At the PET-OMat-S (machine-learned potential) level, In₂LaMg₂YZn₄ (C222) shows an atomic volume of 22.1 A^3/atom.

According to r2SCAN+D3(BJ), In2SeS5 (P1) has an average distance from S to its 2 nearest neighbors of 2.355 Å.